First-principles data

crystal, space group, case, method, remark, specific surface energy [J m⁻²]
Ca3MgIn4(110) surface, #123, 10.5 Å thick film, HSEsol, doubtful: it includes the strain energy of another functional's geometry, 0.65